DFT results

1. a-In–Ga–Zn–O with cation ratio In:Ga:Zn = 10:1:1, Ga atom (neighbours O at 1.80, 1.83 and 1.84 Å; nearest metal Ga at 3.06 Å; 1.93 Å from the defect) with the most spin in its sphere at an O vacancy (charge +1; the missing O was bonded to 2 Ga and 1 Zn; nearest metals Ga at 1.8 Å, Ga at 1.9 Å, Zn at 2.1 Å, Ga at 3.2 Å and In at 3.5 Å): LAK on r2SCAN geometries (remark: a learned potential made the glass; it may ionize in a larger cell; this form is never the stable one in HSE06) spin-up minus spin-down s-electron count in the atomic PAW sphere 0.037 electrons, p-electron spin moment of the atom within its PAW sphere 0.055 electrons, nd↑ − nd↓ in the atom's PAW sphere 0.012 electrons
2. a-In–Ga–Zn–O with cation ratio In:Ga:Zn = 3:1:1, H atom (neighbours Ga at 1.58 Å (which has 3 O), In at 2.23 Å (4 O); nearest O at 2.29 and 2.47 Å) at an O vacancy holding one H (charge 0; as H on metal; the missing O was bonded to 2 In, 1 Ga and 1 Zn; nearest metals In at 2.0 Å, In at 2.1 Å, In at 2.5 Å, Zn at 2.6 Å and Ga at 3.2 Å): HSE06 on r2SCAN geometries (remark: a learned potential made the glass; this form is never the stable one in HSE06) spin-up minus spin-down s-electron count in the atomic PAW sphere 0.011 electrons
3. a-InGaO (In:Ga = 1:1), H atom (neighbours Ga at 1.58 Å (which has 3 O), In at 2.29 Å (5 O); nearest O at 2.75 and 2.84 Å) at an O vacancy holding one H (charge 0; as H on metal; the missing O was bonded to 2 In and 1 Ga; nearest metals Ga at 1.8 Å, In at 2.3 Å, In at 2.6 Å, In at 3.7 Å and In at 3.7 Å): r2SCAN meta-GGA (remark: a learned potential made the glass; it may ionize in a larger cell; this form is never the stable one in HSE06) spin-up minus spin-down s-electron count in the atomic PAW sphere 0.004 electrons
4. a-In–Ga–Zn–O with cation ratio In:Ga:Zn = 1:1:4, O atom (neighbours Zn at 1.99 Å (which has 4 O), Zn at 2.16 Å (5 O), In at 2.21 Å (5 O), In at 2.22 Å (6 O); 2.57 Å from the defect) with the most spin in its sphere at interstitial H (charge 0; as H on metal; nearest metals Zn at 1.7 Å, Zn at 1.7 Å, Zn at 3.3 Å, Ga at 3.4 Å and In at 3.5 Å): HSE06 on r2SCAN geometries (remark: a learned potential made the glass; the structure isn't a minimum in HSE06; this form is never the stable one in HSE06) spin-up minus spin-down s-electron count in the atomic PAW sphere 0.005 electrons, p-electron spin moment of the atom within its PAW sphere 0.219 electrons
5. a-GaZnO (Ga:Zn = 1:1), Ga atom (neighbours O at 1.83, 1.84 and 1.96 Å; nearest metal Zn at 3.02 Å; 1.87 Å from the defect) with the most spin in its sphere at an O vacancy (charge +1; the missing O was bonded to 2 Ga and 1 Zn; nearest metals Ga at 1.9 Å, Zn at 1.9 Å, Ga at 2.5 Å, Zn at 3.0 Å and Ga at 3.4 Å): LAK on r2SCAN geometries (remark: a learned potential made the glass; this form is never the stable one in HSE06) spin-up minus spin-down s-electron count in the atomic PAW sphere 0.091 electrons, p-electron spin moment of the atom within its PAW sphere 0.096 electrons, nd↑ − nd↓ in the atom's PAW sphere 0.008 electrons
6. a-In–Ga–Zn–O with cation ratio In:Ga:Zn = 1:3:2, O atom (neighbours Ga at 1.81 Å (which has 4 O), Ga at 1.82 Å (3 O); 3.04 Å from the defect) at an O vacancy holding one H (charge 0; as H on metal; the missing O was bonded to 1 Ga and 3 Zn; nearest metals Zn at 1.4 Å, Ga at 1.8 Å, Ga at 3.2 Å, Zn at 3.4 Å and Ga at 3.6 Å): r2SCAN meta-GGA (remark: a learned potential made the glass; this form is never the stable one in HSE06) spin-up minus spin-down s-electron count in the atomic PAW sphere 0.002 electrons, p-electron spin moment of the atom within its PAW sphere 0.050 electrons
7. low-density non-crystalline InGaZnO4 (mass density 5.53 g/cm³), O atom (neighbours Zn at 1.87 Å (which has 3 O), Zn at 2.02 Å (4 O), In at 2.13 Å (6 O); 2.38 Å from the defect) with the most spin in its sphere at interstitial H (charge 0; as H on metal; nearest metals Zn at 1.7 Å, Zn at 1.8 Å, Ga at 2.6 Å, Ga at 3.3 Å and Zn at 3.3 Å): LAK on r2SCAN geometries (remark: a learned potential made the glass; this form is never the stable one in HSE06) spin-up minus spin-down s-electron count in the atomic PAW sphere 0.008 electrons, p-electron spin moment of the atom within its PAW sphere 0.270 electrons
8. a-In–Ga–Zn–O with cation ratio In:Ga:Zn = 3:2:1, O atom (neighbours Ga at 1.85 Å (which has 4 O), Zn at 1.96 Å (4 O), In at 2.07 Å (4 O); 3.66 Å from the defect) at an O vacancy holding one H (charge 0; as H on metal; the missing O was bonded to 3 In; nearest metals In at 2.0 Å, In at 2.3 Å, In at 2.5 Å, In at 3.0 Å and In at 3.5 Å): LAK on r2SCAN geometries (remark: a learned potential made the glass; it may ionize in a larger cell; this form is never the stable one in HSE06) spin-up minus spin-down s-electron count in the atomic PAW sphere 0.008 electrons, p-electron spin moment of the atom within its PAW sphere 0.067 electrons
9. a-In–Ga–Zn–O with cation ratio In:Ga:Zn = 4:2:3, In atom (neighbours O at 2.07, 2.09, 2.14, 2.24 and 2.28 Å; nearest metal In at 3.23 Å; 2.23 Å from the defect) at an O vacancy holding one H (charge 0; as H on metal; the missing O was bonded to 1 In, 1 Ga and 2 Zn; nearest metals In at 1.7 Å, In at 2.2 Å, In at 2.3 Å, Zn at 2.9 Å and Ga at 3.4 Å): HSE06 on r2SCAN geometries (remark: a learned potential made the glass; this form is never the stable one in HSE06) spin-up minus spin-down s-electron count in the atomic PAW sphere 0.003 electrons, p-electron spin moment of the atom within its PAW sphere 0.005 electrons, nd↑ − nd↓ in the atom's PAW sphere 0.006 electrons
10. a-InZnO (In:Zn = 1:2), O atom (neighbours Zn at 2.04 Å (which has 5 O), In at 2.10 Å (5 O), In at 2.15 Å (6 O); 3.18 Å from the defect) at an O vacancy (charge +1; the missing O was bonded to 2 In and 1 Zn; nearest metals Zn at 1.7 Å, In at 2.1 Å, In at 2.1 Å, Zn at 2.9 Å and Zn at 3.2 Å): HSE06 on r2SCAN geometries (remark: a learned potential made the glass; this form is never the stable one in HSE06) spin-up minus spin-down s-electron count in the atomic PAW sphere 0.004 electrons, p-electron spin moment of the atom within its PAW sphere 0.068 electrons
11. amorphous In-Ga-Zn oxide (In:Ga:Zn = 1:1:2), Zn atom (neighbours O at 1.93, 1.94, 1.97 and 2.33 Å; nearest metal Zn at 2.59 Å; 2.06 Å from the defect) at an O vacancy (charge +1; the missing O was bonded to 1 Ga and 3 Zn; nearest metals Ga at 1.8 Å, Zn at 2.1 Å, Zn at 2.2 Å, Zn at 2.2 Å and In at 2.9 Å): r2SCAN meta-GGA (remark: a learned potential made the glass; it may ionize in a larger cell; this form is never the stable one in HSE06) spin-up minus spin-down s-electron count in the atomic PAW sphere 0.010 electrons, p-electron spin moment of the atom within its PAW sphere 0.010 electrons, nd↑ − nd↓ in the atom's PAW sphere 0.007 electrons
12. a-In–Ga–Zn–O with cation ratio In:Ga:Zn = 2:1:1, Ga atom (neighbours O at 1.83, 1.84 and 1.88 Å; nearest metal Zn at 2.89 Å; 1.74 Å from the defect) at an O vacancy (charge +1; the missing O was bonded to 1 In, 1 Ga and 1 Zn; nearest metals Ga at 1.7 Å, In at 1.9 Å, Zn at 2.0 Å, Ga at 3.2 Å and Zn at 3.5 Å): HSE06 on r2SCAN geometries (remark: a learned potential made the glass; this form is never the stable one in HSE06) spin-up minus spin-down s-electron count in the atomic PAW sphere 0.039 electrons, p-electron spin moment of the atom within its PAW sphere 0.057 electrons, nd↑ − nd↓ in the atom's PAW sphere 0.013 electrons